crystal  space group  system  theory  remark  result
4H-SiC  P6₃mc  Si–Ga complex (SiC–GaSi), 4H polytype, charge 0, spin 1/2, on the hexagonal site of Si and the quasi-cubic site of C, about Cs symmetry, nucleus: C with 4 Si at 1.87 to 1.90 Å, 3.11 Å from the atom with the most spin, mean of 2 alike  DD-PBE0 on HSE06 geometries  -  isotropic ¹³C hyperfine coupling constant 9.05 MHz; dipolar part of the ¹³C hyperfine interaction, (A∥ − A_iso)/2 5.23 MHz; spin-up minus spin-down electron count in the atom's Voronoi cell 0.047 electrons
cubic diamond (C)  -  Be–B complex (BeC–BC), charge 0, spin 1/2, about Cs symmetry, nucleus: C with 3 C at 1.50 to 1.52 Å and 1 Be at 1.68 Å, with the most spin  HSE06  probably depends on the cell's size  isotropic ¹³C hyperfine coupling constant 45.1 MHz; dipolar part of the ¹³C hyperfine interaction, (A∥ − A_iso)/2 31.0 MHz; spin-up minus spin-down electron count in the atom's Voronoi cell 0.240 electrons; PAW-sphere s spin population of the atom 0.012 electrons; PAW-sphere p spin population of the atom 0.166 electrons